[DFT-r2SCAN] GaInMg (Amm2): permittivity at 633 nm (ε1) = -37, permittivity at 633 nm (ε2) = 19
[DFT-r2SCAN] Ba2PdCu3Sn4 (P-4m2): permittivity at 633 nm (ε1) = -7.8, permittivity at 633 nm (ε2) = 10
[DFT-r2SCAN] Zr5Au3B (P63/mcm): permittivity at 633 nm (ε1) = -8.0, permittivity at 633 nm (ε2) = 27
[DFT-r2SCAN] AlZn8Cu2 (C2/m): permittivity at 633 nm (ε1) = -32, permittivity at 633 nm (ε2) = 17
[DFT-r2SCAN] HfCo2Si (Fm-3m): permittivity at 633 nm (ε1) = 20, permittivity at 633 nm (ε2) = 8.4
[DFT-r2SCAN] Sn2In4Sr3 (C2/m): permittivity at 633 nm (ε1) = 8.7, permittivity at 633 nm (ε2) = 28
[DFT-r2SCAN] Al8Ni4Y (I4/mmm): permittivity at 633 nm (ε1) = 1.7, permittivity at 633 nm (ε2) = 16
[DFT-r2SCAN] Ga4Sr3 (Cmcm): permittivity at 633 nm (ε1) = -5.2, permittivity at 633 nm (ε2) = 18
[DFT-r2SCAN] InCuMg2 (I4/mmm): permittivity at 633 nm (ε1) = -22, permittivity at 633 nm (ε2) = 20
[DFT-r2SCAN] Y4GeSe3 (I4/mmm): permittivity at 633 nm (ε1) = 4.3, permittivity at 633 nm (ε2) = 5.3
[DFT-r2SCAN] Cu8Sb (I4/mmm): permittivity at 633 nm (ε1) = -13, permittivity at 633 nm (ε2) = 10
[DFT-r2SCAN] PtPdSc2 (Fm-3m): permittivity at 633 nm (ε1) = -5.8, permittivity at 633 nm (ε2) = 6.4